Relaxed structures from a DFT study of As on N's site at the threading screw (c-type) dislocation in AlN (P63mc)

They can include metastable forms and reference structures, such as a clean host or a free molecule. Learned potentials proposed many of the starting structures, and made any amorphous part.

The host after the guest has left (336 Al and 336 N atoms), relaxed in r2SCAN:
672
Lattice="17.0646 -18.8737 2.4891 20.2065 18.8737 -2.4891 0 0 9.9566" pbc="T T T"
N 14.258 11.694 -1.542
N 26.648 11.684 -1.426
N 17.373 11.685 -1.274
N 20.464 11.692 -1.178
N 23.558 11.694 -1.231
N 15.828 14.359 -1.198
Al 14.228 9.901 -0.977
N 18.915 14.403 -1.035
N 22.015 14.402 -1.017
Al 26.669 9.88 -0.896
Al 15.799 7.229 -0.807
Al 25.11 7.19 -0.795
Al 17.353 9.887 -0.732
Al 23.563 9.886 -0.7
Al 15.794 12.555 -0.742
Al 25.124 12.578 -0.672
N 20.459 17.103 -0.741
Al 17.344 4.507 -0.564
Al 18.9 7.19 -0.648
Al 22.008 7.186 -0.647
Al 20.458 9.884 -0.642
Al 18.907 12.581 -0.573
Al 22.016 12.581 -0.552
Al 20.451 4.493 -0.5
Al 17.349 15.258 -0.404
Al 20.462 15.272 -0.336
N 34.366 1.804 -0.217
N 4.914 4.514 -0.09
Al 1.806 0.886 0.122
Al 4.902 0.888 0.111
N 7.98 4.63 0.114
Al 14.11 -0.92 0.19
Al 26.503 -0.919 0.165
Al 35.965 0.88 0.182
N 31.197 1.81 0.186
N 9.335 2.089 0.187
N 32.844 4.507 0.201
N 27.971 -2.02 0.285
Al 7.944 0.936 0.264
Al 32.844 0.836 0.352
N 9.598 7.231 0.425
Al 15.763 -3.58 0.483
Al 25.06 -3.58 0.529
Al 6.456 3.605 0.498
N 11.068 -4.503 0.596
N 11.157 4.522 0.602
N 29.726 4.523 0.601
N 11.157 9.934 0.586
Al 11.063 1.511 0.681
N 29.756 -4.502 0.797
Al 12.664 -3.528 0.818
Al 29.66 -1.335 0.768
Al 7.98 6.365 0.826
N 12.706 7.227 0.784
N 28.184 7.2 0.827
Al 26.604 -6.313 0.937
N 28.077 1.93 0.86
Al 31.335 3.615 0.908
Al 9.448 3.785 0.898
N 14.255 9.929 0.925
Al 28.084 -3.704 1.018
N 12.871 1.974 1.04
N 26.589 4.539 1.027
N 26.633 9.881 1.005
N 7.984 -4.484 1.058
N 14.278 4.567 1.103
N 15.813 7.225 1.094
N 25.072 7.203 1.104
N 15.811 12.62 1.149
Al 11.132 -6.288 1.17
N 9.571 -1.731 1.23
Al 29.697 1.265 1.212
Al 11.116 6.322 1.187
Al 29.777 6.3 1.228
N 17.362 9.907 1.166
N 23.541 9.9 1.201
N 25.095 12.598 1.231
Al 9.572 -8.993 1.298
N 31.377 -1.876 1.256
N 17.34 4.48 1.336
N 23.522 4.489 1.305
N 18.898 7.186 1.251
N 21.988 7.189 1.254
N 20.451 9.897 1.258
N 18.912 12.609 1.325
N 22.003 12.604 1.348
Al 29.732 -6.28 1.362
N 4.909 -4.474 1.359
N 25.048 1.806 1.421
Al 28.179 3.684 1.424
N 20.435 4.475 1.402
Al 12.67 9.021 1.353
Al 28.221 8.983 1.436
Al 8.02 -6.301 1.545
Al 9.57 -3.614 1.513
N 6.436 -1.772 1.542
Al 14.22 11.721 1.538
N 17.367 15.318 1.487
N 15.764 1.754 1.571
N 18.872 1.77 1.643
N 21.977 1.771 1.619
Al 12.701 3.693 1.566
Al 26.65 6.319 1.579
Al 14.233 6.356 1.59
N 20.46 15.304 1.561
N 3.358 -1.769 1.697
N 34.394 -1.77 1.748
Al 15.784 9.019 1.652
Al 25.104 8.986 1.694
Al 26.657 11.651 1.658
Al 31.307 -3.62 1.762
Al 17.332 6.302 1.815
Al 23.548 6.295 1.812
Al 18.896 8.989 1.813
Al 22.003 8.987 1.827
Al 17.345 11.694 1.799
Al 23.561 11.682 1.848
Al 15.769 14.411 1.847
Al 6.476 -3.608 1.925
N 20.399 -0.925 1.945
N 23.471 -0.935 1.937
Al 15.768 3.612 1.911
Al 25.089 3.619 1.852
Al 20.444 6.291 1.892
Al 20.454 11.684 1.899
N 17.289 -0.929 1.973
N 26.389 -0.853 1.976
N 1.797 0.925 2.024
N 4.902 0.935 2.017
Al 26.585 0.965 2.033
Al 21.992 3.599 2.034
Al 18.9 14.381 2.049
Al 3.367 -3.601 2.1
N 14.086 -0.973 2.111
N 7.949 0.949 2.129
N 35.948 0.924 2.078
Al 18.88 3.602 2.052
Al 22.013 14.377 2.061
N 18.861 -3.614 2.244
Al 7.885 -0.879 2.237
Al 10.668 -0.702 2.214
Al 14.133 0.95 2.182
N 32.804 0.891 2.241
N 21.974 -3.615 2.26
N 29.228 -0.277 2.255
Al 17.311 0.912 2.318
Al 20.427 0.91 2.327
Al 23.539 0.911 2.261
Al 20.458 17.073 2.327
N 15.743 -14.384 2.445
N 18.865 -14.377 2.352
N 20.423 -6.298 2.436
N 15.746 -3.619 2.379
N 25.09 -3.595 2.427
Al 32.747 -0.998 2.419
Al 1.807 -0.909 2.414
Al 4.9 -0.908 2.357
Al 35.957 -0.916 2.442
N 10.977 1.015 2.447
N 6.473 3.629 2.404
N 17.31 -11.694 2.523
N 20.423 -11.677 2.498
N 18.868 -8.993 2.523
N 17.312 -6.304 2.485
N 23.543 -6.293 2.543
N 23.523 -11.631 2.623
N 15.761 -9.009 2.629
N 21.978 -8.973 2.563
Al 18.854 -1.781 2.642
Al 21.948 -1.778 2.643
N 14.198 -11.686 2.69
N 14.206 -6.341 2.683
N 12.634 -3.68 2.724
Al 15.733 -1.767 2.716
Al 3.352 1.784 2.7
N 8.024 6.34 2.726
N 25.106 -8.962 2.76
N 26.664 -6.248 2.837
Al 24.997 -1.743 2.754
Al 34.391 1.741 2.848
Al 6.436 1.792 2.792
N 31.283 3.585 2.796
N 9.551 3.71 2.757
Al 17.318 -15.298 2.903
Al 20.422 -15.291 2.876
N 12.644 -8.995 2.875
Al 20.419 -4.478 2.9
N 28.215 -3.477 2.88
Al 27.935 -1.54 2.946
Al 18.874 -12.598 3.047
N 11.088 -11.677 2.975
Al 17.32 -4.482 2.956
Al 23.526 -4.471 2.99
N 29.663 0.977 3.05
Al 4.905 4.491 2.985
Al 14.214 -15.308 3.065
Al 15.77 -12.604 3.143
Al 21.971 -12.578 3.096
Al 17.328 -9.903 3.147
Al 20.424 -9.885 3.116
Al 18.875 -7.186 3.068
Al 21.973 -7.17 3.102
N 11.085 -6.304 3.072
Al 9.492 1.864 3.06
N 11.156 6.295 3.087
N 29.744 6.286 3.127
Al 23.517 -9.852 3.239
N 9.536 -8.99 3.197
Al 15.785 -7.211 3.188
Al 14.239 -4.54 3.168
Al 7.975 4.535 3.243
Al 14.226 -9.899 3.32
Al 25.08 -7.157 3.298
N 29.776 -6.199 3.265
Al 26.64 -4.413 3.304
Al 12.722 -1.958 3.313
Al 31.365 1.768 3.266
N 28.16 3.635 3.322
Al 32.871 4.475 3.274
N 12.707 8.993 3.254
N 28.195 8.98 3.336
Al 12.674 -12.589 3.376
N 7.96 -6.328 3.446
N 9.426 -3.721 3.382
N 14.266 11.695 3.435
Al 26.635 -9.851 3.503
Al 12.679 -7.205 3.468
N 12.668 3.536 3.463
N 14.246 6.285 3.485
N 26.628 6.296 3.478
Al 9.564 7.21 3.494
Al 11.124 -9.896 3.605
Al 28.189 -7.139 3.64
N 15.806 8.988 3.551
N 25.09 8.982 3.594
N 26.641 11.666 3.558
Al 11.101 -4.516 3.662
N 31.336 -3.432 3.686
Al 11.074 4.511 3.699
Al 29.774 4.493 3.686
N 17.345 6.274 3.714
N 23.535 6.277 3.714
N 18.912 8.972 3.712
N 22.002 8.982 3.728
Al 11.123 9.908 3.662
N 17.387 11.667 3.694
N 23.559 11.694 3.748
N 15.883 14.339 3.732
Al 9.568 -7.211 3.826
N 6.434 -3.573 3.835
N 10.963 -1.365 3.805
N 15.782 3.569 3.802
N 25.065 3.583 3.755
N 20.446 6.271 3.792
N 20.468 11.688 3.8
Al 29.724 -4.377 3.856
N 26.589 0.958 3.872
N 21.981 3.571 3.934
Al 12.662 7.205 3.872
Al 28.22 7.185 3.904
N 18.936 14.392 3.948
N 3.346 -3.57 4
Al 28.118 1.888 4.01
N 18.882 3.575 3.951
Al 14.226 9.895 4.002
N 22.027 14.401 3.962
N 7.907 -0.862 4.083
N 14.124 0.87 4.097
Al 26.645 4.516 4.12
Al 26.666 9.868 4.087
Al 7.972 -4.595 4.174
Al 9.289 -2.053 4.21
N 17.305 0.878 4.212
N 20.424 0.88 4.226
N 23.529 0.871 4.164
Al 14.198 4.497 4.157
Al 15.776 7.197 4.17
Al 25.104 7.192 4.186
Al 17.352 9.872 4.242
Al 15.821 12.543 4.212
N 20.513 17.105 4.229
N 1.802 -0.875 4.311
N 4.886 -0.872 4.256
N 35.968 -0.866 4.329
N 32.806 -0.847 4.341
Al 12.462 1.774 4.259
Al 18.891 7.182 4.328
Al 22.001 7.187 4.333
Al 20.455 9.881 4.335
Al 23.561 9.886 4.279
Al 25.126 12.578 4.307
Al 4.909 -4.503 4.437
Al 17.315 4.496 4.411
Al 23.549 4.495 4.39
Al 18.913 12.572 4.404
Al 22.019 12.58 4.426
N 18.881 -1.813 4.541
N 21.985 -1.81 4.546
Al 25.115 1.802 4.536
Al 20.438 4.492 4.479
N 15.799 -1.825 4.611
N 3.372 1.811 4.601
Al 15.708 1.807 4.591
Al 17.379 15.268 4.553
Al 20.481 15.273 4.635
Al 6.438 -1.805 4.68
N 25.073 -1.829 4.664
N 6.514 1.815 4.693
Al 18.865 1.807 4.712
Al 21.993 1.802 4.691
N 17.308 -15.269 4.803
N 20.425 -15.26 4.777
N 20.434 -4.501 4.801
Al 3.356 -1.806 4.78
Al 34.396 -1.789 4.779
N 34.376 1.805 4.755
N 18.873 -12.582 4.947
N 17.325 -4.512 4.855
N 23.555 -4.511 4.892
Al 31.233 -1.692 4.884
N 9.695 1.867 4.917
N 4.933 4.502 4.888
N 14.186 -15.287 4.962
N 15.754 -12.591 5.043
N 21.986 -12.564 4.997
N 17.323 -9.906 5.047
N 20.432 -9.884 5.017
N 18.878 -7.199 4.969
N 21.991 -7.187 5.003
Al 17.342 -0.881 5.046
Al 20.432 -0.882 5.025
Al 23.536 -0.872 5.048
N 23.544 -9.863 5.139
N 15.782 -7.239 5.087
N 14.264 -4.62 5.064
N 12.913 -2.077 5.146
Al 26.796 -1.117 5.058
Al 1.811 0.886 5.101
Al 4.933 0.885 5.099
N 31.278 1.914 5.125
N 8.054 4.525 5.134
Al 17.306 -17.098 5.218
N 14.203 -9.901 5.221
N 25.113 -7.184 5.198
N 26.705 -4.491 5.206
Al 14.305 -0.925 5.218
Al 8.127 0.93 5.194
Al 35.962 0.881 5.164
N 32.842 4.523 5.174
N 12.643 -12.589 5.273
Al 18.882 -3.579 5.322
Al 21.984 -3.576 5.332
Al 32.835 0.901 5.349
Al 18.869 -14.398 5.43
N 26.67 -9.868 5.401
N 12.649 -7.215 5.371
Al 15.788 -3.597 5.445
N 9.607 7.207 5.392
Al 15.76 -14.41 5.521
N 11.093 -9.899 5.505
N 28.237 -7.171 5.538
Al 20.427 -6.277 5.514
Al 25.069 -3.582 5.501
N 29.766 -0.73 5.486
Al 6.476 3.586 5.492
Al 17.324 -11.706 5.6
Al 20.421 -11.687 5.575
Al 18.876 -8.99 5.6
Al 21.971 -8.973 5.644
Al 17.333 -6.292 5.559
Al 23.526 -6.277 5.627
N 11.09 -4.509 5.561
N 11.176 4.513 5.593
N 29.723 4.518 5.587
N 11.153 9.893 5.56
Al 23.511 -11.66 5.708
Al 15.787 -9.016 5.71
N 9.54 -7.207 5.726
Al 11.187 -1.494 5.652
Al 14.222 -11.702 5.767
Al 25.078 -8.973 5.835
Al 14.265 -6.354 5.777
N 29.821 -4.436 5.769
Al 9.578 3.539 5.817
Al 8.016 6.303 5.796
N 12.703 7.202 5.77
N 28.184 7.203 5.803
Al 26.629 -6.287 5.904
Al 12.798 -3.774 5.852
Al 29.727 1.065 5.855
N 28.081 1.884 5.869
Al 31.337 3.628 5.907
N 14.261 9.889 5.901
Al 12.676 -9.005 5.954
N 9.381 -1.96 6.022
N 14.266 4.494 6.04
N 26.613 4.516 6.016
N 26.645 9.898 5.986
Al 11.122 -11.694 6.056
Al 11.13 -6.308 6.136
N 7.972 -4.552 6.078
Al 28.168 -3.662 6.058
N 15.81 7.193 6.066
N 25.083 7.198 6.085
N 17.376 9.867 6.141
N 15.86 12.521 6.112
N 12.683 1.746 6.2
Al 11.112 6.295 6.177
Al 29.772 6.296 6.206
N 18.906 7.174 6.229
N 21.999 7.179 6.234
N 20.46 9.888 6.237
N 23.549 9.899 6.179
N 25.109 12.607 6.206
Al 9.574 -9.002 6.275
Al 29.746 -6.267 6.326
N 4.912 -4.471 6.337
N 17.344 4.478 6.314
N 23.547 4.461 6.292
Al 12.672 8.995 6.333
N 18.925 12.589 6.306
N 22.015 12.601 6.326
N 25.122 1.715 6.446
Al 28.203 3.628 6.423
N 20.447 4.468 6.38
Al 28.226 8.988 6.415
Al 8.015 -6.344 6.548
Al 9.549 -3.68 6.538
N 15.814 1.779 6.495
Al 12.679 3.627 6.495
Al 14.228 6.306 6.545
Al 14.239 11.671 6.51
N 17.383 15.287 6.464
N 20.479 15.3 6.535
N 6.49 -1.743 6.575
N 18.895 1.769 6.614
N 22.005 1.757 6.596
Al 26.66 6.304 6.557
Al 15.789 8.99 6.625
Al 26.681 11.682 6.636
N 31.72 -1.894 6.744
N 3.387 -1.765 6.681
N 34.567 -1.768 6.671
Al 25.115 8.989 6.671
Al 31.42 -3.691 6.804
Al 25.126 3.572 6.827
Al 17.337 6.295 6.793
Al 23.563 6.28 6.79
Al 18.908 8.972 6.793
Al 22.014 8.981 6.804
Al 17.375 11.641 6.781
Al 23.575 11.684 6.825
Al 6.484 -3.604 6.905
N 20.444 -0.928 6.926
N 23.573 -0.948 6.942
Al 15.777 3.613 6.889
Al 20.453 6.283 6.87
Al 20.47 11.675 6.877
Al 15.866 14.251 6.861
N 26.856 -1.141 6.981
N 17.341 -0.93 6.951
Al 26.708 0.823 6.975
N 1.819 0.929 7.002
N 4.945 0.937 6.995
Al 18.89 3.6 7.027
Al 22.005 3.588 7.012
Al 18.927 14.365 7.019
Al 22.032 14.375 7.038
N 17.305 -17.067 7.12
Al 3.377 -3.599 7.081
N 14.301 -0.936 7.082
N 35.97 0.931 7.07
N 8.153 0.984 7.114
N 18.879 -3.616 7.223
N 21.994 -3.622 7.232
Al 8.122 -0.942 7.18
Al 11.568 0.73 7.18
Al 14.359 0.891 7.194
N 32.849 0.946 7.234
N 18.871 -14.38 7.331
Al 4.946 -0.905 7.34
Al 30.313 -0.762 7.25
Al 17.352 0.912 7.292
Al 20.449 0.907 7.306
Al 23.565 0.897 7.256
Al 20.499 17.061 7.319
N 15.746 -14.382 7.422
N 20.429 -6.302 7.414
N 25.113 -3.661 7.391
N 15.77 -3.622 7.35
N 11.278 -0.988 7.41
Al 1.845 -0.906 7.394
Al 33.115 -0.901 7.428
Al 36.055 -0.911 7.427
N 6.493 3.626 7.388
N 17.313 -11.695 7.501
N 20.43 -11.685 7.477
N 18.872 -8.997 7.501
N 21.983 -8.988 7.543
N 17.32 -6.309 7.461
N 23.543 -6.308 7.526
N 23.543 -11.67 7.605
N 15.764 -9.007 7.61
Al 18.89 -1.783 7.624
Al 21.996 -1.786 7.619
N 14.199 -11.681 7.667
N 25.101 -8.993 7.733
N 14.221 -6.33 7.677
N 12.694 -3.696 7.711
Al 15.81 -1.785 7.737
Al 25.136 -1.805 7.664
N 29.76 1.027 7.747
Al 3.378 1.786 7.674
Al 6.507 1.775 7.727
N 9.606 3.692 7.723
N 8.036 6.348 7.688
N 26.655 -6.327 7.795
Al 34.42 1.787 7.839
N 31.314 3.642 7.808
Al 17.32 -15.297 7.879
Al 20.432 -15.294 7.854
N 12.644 -8.99 7.853
Al 17.335 -4.488 7.93
Al 20.431 -4.481 7.878
N 28.228 -3.709 7.905
Al 14.211 -15.297 8.034
Al 18.876 -12.6 8.025
N 11.085 -11.673 7.956
Al 18.879 -7.19 8.047
N 11.089 -6.28 8.038
Al 23.528 -4.484 7.977
Al 12.757 -1.85 8.012
Al 4.917 4.484 7.967
Al 15.771 -12.601 8.12
Al 21.978 -12.591 8.077
Al 17.33 -9.904 8.127
Al 20.425 -9.892 8.095
Al 21.973 -7.183 8.083
N 11.159 6.315 8.079
N 29.739 6.293 8.104
Al 23.521 -9.882 8.216
N 9.539 -8.975 8.177
Al 15.793 -7.21 8.175
N 29.78 -6.308 8.224
Al 14.268 -4.525 8.195
Al 31.301 1.828 8.21
Al 8.002 4.548 8.173
N 12.707 9.002 8.233
Al 14.227 -9.895 8.3
Al 25.069 -7.198 8.276
Al 26.596 -4.539 8.297
Al 9.518 1.969 8.308
N 28.173 3.587 8.313
Al 32.895 4.502 8.259
N 28.195 8.984 8.314
Al 12.675 -12.582 8.354
Al 12.681 -7.198 8.442
N 8 -6.271 8.443
N 9.581 -3.52 8.436
Al 28.232 -1.949 8.388
N 12.817 3.734 8.365
N 14.285 6.34 8.446
Al 26.631 -9.881 8.479
N 26.636 6.285 8.455
Al 9.564 7.212 8.478
N 15.816 9.007 8.527
Al 11.123 -9.89 8.586
Al 28.181 -7.194 8.619
N 25.095 8.984 8.57
Al 11.119 9.903 8.641
Al 11.175 -4.499 8.659
N 31.436 -3.819 8.653
N 25.089 3.553 8.723
Al 11.143 4.525 8.658
Al 29.772 4.501 8.657
N 17.357 6.284 8.696
N 23.545 6.269 8.689
N 18.913 8.98 8.694
N 22.005 8.981 8.705
Al 9.585 -7.194 8.817
N 6.466 -3.559 8.795
N 11.278 1.38 8.783
N 15.812 3.582 8.799
N 20.452 6.273 8.771
Al 12.677 7.219 8.839
Al 29.765 -4.552 8.875
N 29.945 -1.368 8.89
N 26.643 0.778 8.885
Al 28.266 1.789 8.911
N 18.9 3.574 8.926
N 21.993 3.566 8.91
Al 28.219 7.189 8.883
N 3.369 -3.57 8.98
N 14.335 0.872 9.042
Al 8.055 -4.486 9.132
N 8.131 -0.861 9.095
N 23.539 0.864 9.146
Al 26.661 4.499 9.087
Al 9.803 -1.761 9.248
N 4.947 -0.871 9.233
N 17.357 0.878 9.191
N 20.441 0.877 9.204
Al 12.956 2.063 9.183
Al 14.277 4.602 9.155
Al 31.587 -2.065 9.325
N 1.834 -0.878 9.293
N 33.007 -0.866 9.281
N 36.019 -0.882 9.329
Al 4.941 -4.493 9.412
Al 23.563 4.486 9.362
N 25.04 -1.859 9.544
N 18.852 -1.812 9.523
N 21.957 -1.822 9.512
Al 25.141 1.79 9.488
Al 6.55 -1.799 9.594
N 15.719 -1.81 9.639
N 3.354 1.815 9.574
N 6.442 1.833 9.623
Al 15.811 1.813 9.631
Al 18.896 1.809 9.698
Al 22.005 1.802 9.676
N 17.319 -15.26 9.779
N 20.437 -15.258 9.754
N 17.3 -4.504 9.833
N 20.42 -4.501 9.779
Al 3.399 -1.806 9.752
Al 34.484 -1.828 9.812
N 14.203 -15.259 9.935
N 18.875 -12.577 9.925
N 18.868 -7.195 9.948
N 23.537 -4.508 9.877
N 12.54 -1.858 9.87
N 15.759 -12.579 10.021
N 21.989 -12.57 9.977
N 17.317 -9.893 10.027
N 20.429 -9.883 9.996
N 21.982 -7.188 9.982
Al 17.303 -0.879 10.035
Al 20.413 -0.885 10.002
Al 23.504 -0.893 9.992
N 23.538 -9.87 10.115
N 15.758 -7.206 10.072
N 14.184 -4.519 10.086
Al 17.328 -17.087 10.196
N 14.202 -9.888 10.199
N 25.093 -7.21 10.176
N 26.615 -4.582 10.179
N 12.651 -12.569 10.253
N 12.635 -7.201 10.34
Al 18.866 -3.578 10.3
Al 21.967 -3.578 10.315
Al 18.879 -14.394 10.407
N 26.664 -9.873 10.381
Al 15.774 -14.395 10.499
N 11.091 -9.891 10.484
N 28.219 -7.19 10.523
Al 17.322 -6.282 10.542
Al 20.42 -6.276 10.492
Al 17.326 -11.696 10.579
Al 20.424 -11.687 10.553
Al 18.873 -8.986 10.579
Al 21.969 -8.973 10.62
Al 23.521 -6.279 10.601
Al 14.228 -11.687 10.746
Al 23.516 -11.663 10.679
Al 15.778 -8.995 10.688
N 9.543 -7.195 10.713
Al 14.225 -6.298 10.748
Al 25.07 -8.983 10.815
Al 12.674 -8.991 10.931
Al 11.121 -11.687 11.031
N 17.303 -17.064 12.096
